Computed values

[DFT-HSE06] AlGeSe in R-3m: calculated E_g^dir = 1.45 eV